Computed values

Task: estimate the r²SCAN result for AlMg2CuSe4 [I-42m] (at a temperature of 300 K).
Answer: κL along a in a single 100 nm grain 2.9 W/mK, intragranular κ_lat along the b axis (grain size 100 nm) 2.9 W/mK and κL ∥ c (within one 100 nm grain) 2.7 W/mK

Task: estimate the r2SCAN and r2SCAN+rVV10 result for NbAg3Se2S2 [Cmm2].
Answer: largest electro-optic tensor element rij 0.76 pm/V, largest EO figure of merit n³r 8.85 pm/V and maximum electro-optic figure of merit n³r/ε (ε along the field) 1.61 pm/V

Q: What does r2SCAN+rVV10 give for CdPb2O2Br2 [C2/m]?
A: The lead phonon band centre is 82 cm^-1, the cadmium phonon band centre is 114 cm^-1, the oxygen phonon band centre is 365 cm^-1 and the bromine phonon band centre is 91 cm^-1.

Q: What does r²SCAN give for Zn7MgSe8 [F-43m] (remark: signs depend on the cell's orientation)?
A: The ionic Pockels coefficient r41 is -0.16 pm/V.

Q: What does r2SCAN+U give for 6H hexagonal perovskite MoCr2Ba3O9 (at a temperature of 300 K)?
A: The phononic part of the thermal conductivity is 6.4 W/mK, the isotopically pure lattice thermal conductivity is 6.6 W/mK, the lattice thermal conductivity at a grain size of 100 nm is 4.0 W/mK, the lattice thermal diffusivity is 2.6 mm²/s, the heat capacity at constant volume (Cv) is 2.50 MJ/(m³ K) and the Cv-weighted anharmonic phonon linewidth as % of frequency is 1.2.

Q: What does r²SCAN give for RhSbSe [P213] (at a temperature of 600 K)?
A: The phononic part of the thermal conductivity is 7.8 W/mK, the isotopically pure lattice thermal conductivity is 8.0 W/mK, the lattice thermal conductivity at a grain size of 100 nm is 5.2 W/mK, the lattice thermal diffusivity is 3.8 mm²/s, the heat capacity at constant volume (Cv) is 2.03 MJ/(m³ K) and the Cv-weighted anharmonic phonon linewidth as % of frequency is 0.62.

Task: estimate the r2SCAN+SOC result for electrons in In2Se3 [Imm2] (remark: The undoped crystal's own electrons and holes change the coefficient by 10 μV/K or more up to 10¹⁸ per cm³ at 900 K, and the second set's often at heavier doping and lower temperature too. Those values hang on the gap, and on giving electrons and holes the same relaxation time. r2SCAN usually makes a gap too narrow. HSE06 gives these bands a gap of 1.14 eV).
Answer: (PF/τ)_max (300 K) 1.4 ×10¹⁰ W/(m K² s), (PF/τ)_max (600 K) 3.9 ×10¹⁰ W/(m K² s) and (PF/τ)_max (900 K) 7.1 ×10¹⁰ W/(m K² s)

Q: What does r2SCAN+U and HSE06 give for GaCo5S8 [F-43m]?
A: The maximum longitudinal piezoelectric modulus e is 0.21 C/m², the piezoelectric coefficient d33 maximized over crystal orientation is 1.6 pC/N, the max. piezo charge constant d (shear mode) is 2.8 pC/N, the magnitude of the hydrostatic piezoelectric coefficient dh is 0.0 pC/N, the maximum longitudinal piezoelectric voltage coefficient is 12.8 mV m/N and the square of the maximum thickness-mode electromechanical coupling factor is 0.2 %.

Task: estimate the r²SCAN result for KHf2(PO4)3 [R-3c].
Answer: one-dimensional rms displacement of K atoms at 0 K 0.075 Å, one-dimensional rms displacement of Hf atoms at 0 K 0.028 Å, one-dimensional rms displacement of P atoms at 0 K 0.039 Å and one-dimensional rms displacement of O atoms at 0 K 0.063 Å

Task: estimate the r2SCAN+SOC result for holes in Pd2Ni2Ti2ZrAs4 [Pm] (remark: The undoped crystal's own electrons and holes change the coefficient by 10 μV/K or more up to 10²⁰ per cm³ at 300 K, up to 10²¹ at 600 K and up to 10²¹ at 900 K, and the second set's often at heavier doping and lower temperature too. Those values, of which some even have their sign reversed, hang on the overlap, and on giving electrons and holes the same relaxation time. r2SCAN can close a real gap. HSE06 gives these bands no gap).
Answer: (PF/τ)_max (300 K) 6.2 ×10¹⁰ W/(m K² s), (PF/τ)_max (600 K) 4.8 ×10¹⁰ W/(m K² s) and (PF/τ)_max (900 K) 2.2 ×10¹⁰ W/(m K² s)

Q: What does r2SCAN+rVV10 give for Ba2ZnHfS5 [Cmc21]?
A: The formation energy is -1.94 eV atom⁻¹.

Task: estimate the r2SCAN+U and HSE06 result for V5Cs2O13 [I4mm].
Answer: frequency of the highest polar LO mode 1067 cm^-1